## La2Ni3Ru in R-3m, (0001) surface, ending in Ru over La and, on the other side, ending in La over 3 Ni
DFT-r2SCAN results
mean surface energy: 1.47 J/m²
mean tensile surface stress averaged over directions: 3.8 N/m